Calculated properties

formula & symmetry & case & method & wavenumber of the lowest-lying optical phonon at the Brillouin zone centre (negative if imaginary) [1/cm] \\
\hline
H4NF & P-43m & +4.5% shear strain between [110] and [001] & HSE06 & 194.6 \\